Simulation summary

Ag substituting for Cu at the coincidence interface of Al-terminated θ-CuAl2(001) with two sheets of graphene, interfacial area of 1.08 nm² per solute, 3:20 surface-cell matching, rotated 15°, strains of 3.5% and -0.4% applied to the graphene by r2SCAN+rVV10 (remark: not checked against measurements; an idealized interface, with no sites tried inside the graphene) → free-surface segregation energy from a substitutional site in bulk CuAl2 (negative if bound) (solute on the CuAl2 fracture surface) -0.39 eV